Computed values

| crystal | space group | system | functional | remark | result |
|---|---|---|---|---|---|
| aqueous Si(NHSiH3)2(OH)-OSiH3 + H3PO4 reaction (Si–O cleavage, silicon oxynitride cluster model) | - | 3 further explicit waters, etchant at 1 mol/L, associative path | LC-ωPBE-D3(BJ)/SMD//B3LYP-D4 | this method missed its lab check | G(INT3, adduct) − G(separated reactants) at 25 °C 11.9 kJ mol⁻¹; G(TS4) − G(separated reactants) at 25 °C (TS4 involving 2 H transfers) 19.9 kJ mol⁻¹; ΔG of adduct intermediate IM4 with respect to the separate reactants at 25 °C 0.4 kJ mol⁻¹; Gibbs energy of the fifth transition state relative to the separated reactants (Si-O breaks and H transfer, 25 °C) 55.5 kJ/mol; ΔG of the product complex vs. separated reactants (25 °C) 23.1 kJ mol⁻¹ |
| a-SiO2 (normal density, bond-switching model) | - | one triplet O2 molecule, at one cell's bottleneck, in a ring of 10 Si and 10 O atoms, centred 2.62 Å from the nearest atom of the undisturbed glass, closest contact O to O 2.64 Å | PBE0-D3(BJ) on r²SCAN+rVV10 geometries | the same calculation in r2SCAN+rVV10 missed its lab check on average over such films; the glass is a bond-switching model; the search can miss sites where the gas takes an electron or reacts | energy barrier for permeation from the gas phase to the highest saddle point on the most favourable path through the glass 0.25 eV; activation energy for diffusion, from the most stable site to the top of the easiest path through the glass 0.48 eV |
| ZrCp(NMe2)3 adsorbed on hydroxylated hexagonal La2O3(0001), with 10.0 OH per nm² | - | coverage 0.83 per nm², intact | RPBE-D3//r²SCAN+rVV10 | not checked against measurements; one of several forms of this termination; the surface is metastable, as it has a lower form | adsorbate binding energy E_b (more negative = stronger binding) -1.30 eV |
| the reaction Al(C2H5)2(Cp)* → Al(C2H5)(Cp)* + C2H5* on Al-terminated RuAl(100) | - | - | rev-vdW-DF2 | - | Al–C distance in the transition state, breaking bond 3.76 Å; ν_imag of the transition state (magnitude, slab frozen) 182 cm-1; net atomic Bader charges summed over the adsorbate in the transition state -1.87 e; ZPE difference between transition state and initial state -0.04 eV |
| bare W(110) surface | - | MoOF4 adsorbed on a full inhibitor layer of butanethiol (bound by BuSH → C4H9* + S* + ½ H2; 2.7 per nm²), 1.48 nm² cell | r²SCAN+rVV10 | not checked against measurements; the inhibitors move aside, over an unknown barrier | molecular E_ads, negative for exothermic adsorption -2.87 eV |
| the reaction MoO(OH)Cl2* + H* → MoOCl2* + H2O* on Mo(321) | - | - | optB88-vdW//rev-vdW-DF2 | this method puts whole depositions too far uphill | reaction energy with each species adsorbed separately 1.32 eV |
| SiOCH3(ads) → CH3O(ads) + Si(ads) on Si-terminated TaSi2(10-12) | - | - | optB88-vdW//rev-vdW-DF2 | not checked against measurements | reaction energy with each species adsorbed separately -0.25 eV |
| aqueous [Ba(H2PO4)(H2O)8]⁺ | - | tricapped trigonal prismatic, singlet, ligand bound by 1 phosphoryl O, protonated at phosphoryl O ×2; ligand, in any protonation state: phosphate | ωB97M-V/SMD//B3LYP-D4 with no outer waters | - | Ba charge in Knizia's intrinsic atomic orbital scheme 1.82 e; IAO fragment charge of the H2PO4 ligand -0.82 e; ⟨q_IAO⟩ of the H₂O ligands 0.00 e; q_IAO(most positive H) 0.434 e |
| GaP | - | gallium vacancy (VGa), charge -1, spin 1, about C3v symmetry, nucleus: Ga with 4 P at 2.36 to 2.37 Å, 4.58 Å from the atom with the most spin, mean of 6 alike | HSE06 | the isotropic part lacks core polarization | A_iso(⁶⁹Ga) -4.29 MHz; anisotropic part (A∥ − a_iso)/2 of the ⁶⁹Ga hyperfine interaction -0.12 MHz |
| a-InGaZnO (In:Ga:Zn = 1:2:1) | - | Zn atom (bonded to 4 O and 1 H; to 4 O without the defect; 1.74 Å from the defect) at interstitial H (charge -1; as H on metal; nearest metals Ga at 1.7 Å, Zn at 1.7 Å, Ga at 2.5 Å, Zn at 2.7 Å and Ga at 3.0 Å) | r²SCAN | not checked against measurements; a learned potential made the glass; usually not the lowest form at this charge; includes a lasting rearrangement of the glass; without the cell's charged background, about 0.2 eV higher per unit of positive charge; with the core hole its sign may differ | Zn 1s binding energy shift without final-state effects, relative to the Zn average in the defect-free film 0.77 eV; Zn 1s binding energy shift without final-state effects, relative to the same atom in the absence of the defect 0.43 eV |
| the reaction RuO3* → RuO2* + O* on Ru(0001) precovered with 5.9 I per nm² | - | 1.02 nm² cell | rev-vdW-DF2 | the saddle has no imaginary mode on a rigid slab | Ru–O distance in the transition state, breaking bond 2.13 Å; net atomic Bader charges summed over the adsorbate in the transition state -1.30 e; ZPE difference between transition state and initial state -0.03 eV |
| PtHfSi | Pnma, #62 | r2SCAN structure, axes b < a < c | LAK | its Fermi surface is small, so slight doping could change this greatly | G/A (ballistic) across (001) 0.0391 ×10¹⁵ S/m²; G/A (ballistic) across (100) 0.0386 ×10¹⁵ S/m²; G/A (ballistic) across (010) 0.0578 ×10¹⁵ S/m²; G/A (ballistic) across (110) 0.0549 ×10¹⁵ S/m²; G/A (ballistic) across (101) 0.0392 ×10¹⁵ S/m²; G/A (ballistic) across (011) 0.0545 ×10¹⁵ S/m² |
| amorphous In-Ga-Zn oxide (In:Ga:Zn = 4:2:3) | - | O atom (bonded to 1 In, 2 Ga and 1 Zn; 2.83 Å from the defect) at an O vacancy holding one H (charge +1; as H on metal; the missing O was bonded to 2 In and 1 Ga; nearest metals Ga at 1.6 Å, In at 2.1 Å, In at 2.9 Å, In at 3.1 Å and Ga at 3.2 Å) | r²SCAN | not checked against measurements; a learned potential made the glass; without the cell's charged background, about 0.2 eV higher per unit of positive charge; with the core hole its sign may differ | O 1s binding energy shift without final-state effects, relative to the O average in the defect-free film 0.20 eV; O 1s binding energy shift without final-state effects, relative to the same atom in the absence of the defect -0.08 eV |
| W2N | I4_1/amd, #141 | aluminum atoms randomly occupying tungsten lattice sites, 12.0 per 100 lattice sites, or 18% of the W sites, atoms at rest, averaged over directions | LDA + Kubo-Greenwood on PBEsol geometries | not checked against measurements | residual (zero-temperature) resistivity 133 micro-ohm cm; residual resistivity per unit defect concentration 11 μΩ cm per % of sites |
| GaN | - | mercury incorporated on the gallium sublattice (HgGa), with the pure elements as reservoirs | rev-vdW-DF2 with HSE06 band edges | not converged with the cell's size; not checked against measurements | midgap formation energy 4.71 eV; equilibrium charge state for a mid-gap Fermi level -1 e |
| the gas-phase reaction SiCl2(CH3)2 → C2H6 + SiCl2 | - | - | optB88-vdW//PBE0-D3(BJ) | not checked against measurements | reaction enthalpy Δ_rH at T = 298 K 189.7 kJ mol⁻¹ |
| the second transition state in the aqueous cleavage of the Si-H bond of SiH(SiH3)2-H (a cluster model of silicon) by HF2⁻ with NH4⁺ | - | 3 further explicit waters, etchant at 1 mol/L, its parts already together, associative path; at this point: Si-H breaks and H transfer | ωB97M-V/SMD//B3LYP-D4 | - | Si-H Wiberg bond order (bond to the leaving group) 0.35; IAO charge on the central Si atom 0.57 e; IAO charge on the leaving H -0.28 e |
| a-InGaZnO (In:Ga:Zn = 4:1:1) | - | In atom (neighbours O at 2.07, 2.16, 2.18, 2.23 and 2.27 Å; nearest metal In at 3.19 Å; 2.17 Å from the defect) at an O vacancy (charge +1; the missing O was bonded to 4 In; nearest metals In at 2.2 Å, In at 2.2 Å, In at 2.3 Å, In at 2.7 Å and In at 3.8 Å) | HSE06 on r²SCAN geometries | not checked against measurements; a learned potential made the glass; it may ionize in a larger cell; this method's Ga and In couplings were 30 to 70% too small in two measured radicals; the isotropic part lacks core polarization; this form is never the stable one in HSE06 | A_iso(¹¹⁵In) 836 MHz; principal hyperfine parameter A_ii of ¹¹⁵In (smallest in magnitude) 815 MHz; ¹¹⁵In hyperfine coupling tensor principal component (intermediate in magnitude) 816 MHz; strongest principal hyperfine coupling to the indium-115 nucleus 877 MHz |
| gas-phase DEA reaction CI2 + e⁻ → CI + I⁻ | - | - | ωB97M-V//ωB97X-D3(BJ) | not checked against measurements | thermodynamic threshold energy at 0 K -0.93 eV |
| clean Si(001)-(2×1) | - | reaction SiH2Cl2(g) → SiHCl2* + H* (dissociative adsorption; SiHCl2 goes to the Ge atom and H to the Si atom) at neighbouring atoms of two dimers in one row (bare Si and bare Ge), 2.36 nm² cell | rev-vdW-DF2//r²SCAN+rVV10 | not checked against measurements | precursor-state adsorption energy before reaction (negative = bound) -0.44 eV |
| HfSiO4 | I4_1/amd, #141 | oxygen vacancy (VO), net spin 1 μB at charge -1 and 0 μB at charge -2 | HISS | one charge is never the lowest (negative U); the spin is unsure; a lower electronic state was found; such values missed their lab check | emission FWHM at 0 K for hole capture in charge state -2 0.51 eV |
| Al7BN8 | Cm, #8 | titanium incorporated on the aluminum sublattice (TiAl), an ordered alloy, on the 4b site with 4 N neighbours at a mean 1.90 Å, with the pure elements as reservoirs | rev-vdW-DF2 with HSE06 band edges | not checked against measurements | midgap formation energy 0.38 eV; equilibrium charge state for a mid-gap Fermi level 1 e |
| pristine (100) surface of TiN | - | reaction SiH2I2 → SiH2I* + I* at a full inhibitor layer of aniline (bound by aniline → C6H6N* + ½ H2; 4.5 per nm²), less one molecule per cell,, 1.78 nm² cell | rev-vdW-DF2//r²SCAN+rVV10 | not checked against measurements | final-state energy with products adsorbed, relative to reactants at infinite separation -0.64 eV |
| AlN | - | silicon incorporated on the nitrogen sublattice (SiN), charge +2, spin 3/2, about C3v symmetry, nucleus: Al with 3 N at 1.84 Å and 1 Si at 2.39 Å, 2.39 Å from the atom with the most spin, mean of 3 alike | HSE06 | - | ²⁷Al nuclear quadrupole coupling constant (NQCC) 16.5 MHz; η_Q 0.04; atomic spin population (Voronoi partitioning) 0.162 electrons; s contribution to the site's PAW-sphere spin magnetisation 0.006 electrons; spin-up minus spin-down p occupation in the atom's PAW sphere 0.041 electrons; d-orbital spin population in the atom's PAW sphere 0.021 electrons |
| the gas-phase ion-pair formation e⁻ + HONO → NO⁺ + OH⁻ + e⁻ | - | parent molecule: nitrous acid | r²SCAN-D4//ωB97X-D3(BJ) | not checked against measurements | thermodynamic threshold energy at 0 K 10.11 eV |
| sinoite (Si2N2O) | - | oxygen vacancy next to aluminum incorporated on the silicon sublattice (VO–AlSi), charge 0, spin 1/2, about C1 symmetry, nucleus: Si with 1 O at 1.62 Å and 3 N at 1.72 to 1.74 Å, 3.02 Å from the atom with the most spin | PBEsol on HSE06 geometries | this charge is never the stable one; the isotropic part lacks core polarization | ²⁹Si a_iso -12.3 MHz; anisotropic HF interaction constant b for ²⁹Si (defined by A∥ = a + 2b) -1.30 MHz |
| Zr(CH3NCH2) adsorbed on Si-terminated ZrSi2(021) (axes c < a < b) | - | - | r²SCAN+rVV10//rev-vdW-DF2 | the same calculation in rev-vdW-DF2 missed its lab check | E_form using solid Zr and CH4, NH3 and H2 gases as references 0.90 eV |
| [FeCl4]²⁻ dianion in the aqueous phase | - | tetrahedral, quintet | B3LYP-D4/C-PCM with no outer waters | - | d(Fe–Cl) 2.358 Å |
| H-transfer step from adsorbed C2H5 to the Cu(111) surface, C2H5* → C2H4* + H* | - | - | RPBE//rev-vdW-DF2 | - | transition-state energy relative to the adsorbed reactant 0.87 eV |
| the gas-phase ligand exchange TiI4 + SiH3N(CH3)2 → Ti(N(CH3)2)I3 + SiH3I | - | - | ωB97X-D3(BJ) | - | reaction entropy ΔS_r (298 K, 1 bar) 10.7 J/(mol K); ZPE correction to ΔH_rxn -1.5 kJ mol⁻¹ |
| CoSi2 | - | (112) facet, fluorite structure, unreconstructed, terrace ending in a whole Si-Co-Si layer, vicinal to (111), third lowest-energy edge termination in PBEsol at midway chemical potentials, whose least coordinated atom is Co with 4 neighbours, with 1 fewer Si atom per period than the crystal and its terraces would have | RPBE on rescaled PBEsol geometries | not checked against measurements | surface energy (chemical potentials midway between the pure elements' limits) 1.79 J m-2 |
| wurtzite GaN with Ca on 12.5% of the cation sites and compensating vacancies on 4.17% of the N sites | - | stress-free, one quasi-random Ga42Ca6N46 cell | r²SCAN+rVV10 | not checked against measurements; the gap is narrow, which makes responses unsure | thickness-mode electromechanical coupling coefficient kt² 4.5 % |